Simulation summary

V2Fe4GeSi (R-3m) (double counting: fixed, bands: pbesol, kelvin: 600) was studied in PBEsol+DMFT at 600 K with a fixed double counting (remark: with mostly assumed scattering), where its paramagnet's power factor at 600 K by DMFT equals 10.1 μW/(cm K²) and its paramagnet's electronic thermal conductivity at 600 K by DMFT equals 9.8 W/(m K).

TaFe₂Ru₉Ga₂Al₄ (C2/m) (double counting: fixed, bands: pbesol, kelvin: 600) was studied in PBEsol+DMFT at 600 K with a fixed double counting (remark: with mostly assumed scattering), where its paramagnet's power factor at 600 K by DMFT equals 11.0 μW/(cm K²) and its paramagnet's electronic thermal conductivity at 600 K by DMFT equals 9.9 W/(m K).

Within r2SCAN+DMFT at 600 K with J = 0.8 eV and a fixed double counting, VPd2 (Immm) (j: 0.8, double counting: fixed, bands: r2scan, kelvin: 600) (remark: with mostly assumed scattering) is found to have a paramagnet's power factor at 600 K by DMFT of 0.0 μW/(cm K²) and a paramagnet's electronic thermal conductivity at 600 K by DMFT of 26.6 W/(m K).

Mg₂Fe₃Si₃N₈ (P4̄) (double counting: fixed, bands: r2scan, kelvin: 600) was studied in r2SCAN+DMFT at 600 K with a fixed double counting (remark: sensitive to the assumed scattering), where its paramagnet's power factor at 600 K by DMFT equals 0.2 μW/(cm K²).

Within r2SCAN+DMFT at 600 K with a fixed double counting, Ti₅V₂MnFe₁₆Si₈ (I4/mmm) (double counting: fixed, bands: r2scan, kelvin: 600) (remark: with mostly assumed scattering) is found to have a paramagnet's power factor at 600 K by DMFT of 4.1 μW/(cm K²) and a paramagnet's electronic thermal conductivity at 600 K by DMFT of 2.7 W/(m K).

Mg2MnCu3Sb3 (Imm2) (double counting: following, bands: r2scan, kelvin: 600) was studied in r2SCAN+DMFT at 600 K (remark: with mostly assumed scattering), where its paramagnet's power factor at 600 K by DMFT equals 0.1 μW/(cm K²) and its paramagnet's electronic thermal conductivity at 600 K by DMFT equals 1.5 W/(m K).

FePd₆ (C2/m) was studied in r2SCAN+DMFT at 600 K with a fixed double counting (remark: with mostly assumed scattering), where its paramagnet's power factor at 600 K by DMFT equals 4.9 μW/(cm K²) and its paramagnet's electronic thermal conductivity at 600 K by DMFT equals 25.6 W/(m K).

Within r2SCAN+DMFT at 600 K with J = 1.1 eV and a fixed double counting, KBa₃Mn₆Ga₂As₈ (P3̄m1) (j: 1.1, double counting: fixed, bands: r2scan, kelvin: 600) (remark: sensitive to the assumed scattering) is found to have a paramagnet's power factor at 600 K by DMFT of 0.2 μW/(cm K²).

Within r2SCAN+DMFT at 600 K with a fixed double counting, CoCu (P3̄m1) (double counting: fixed, bands: r2scan, kelvin: 600) (remark: with mostly assumed scattering) is found to have a paramagnet's power factor at 600 K by DMFT of 0.0 μW/(cm K²) and a paramagnet's electronic thermal conductivity at 600 K by DMFT of 42.2 W/(m K).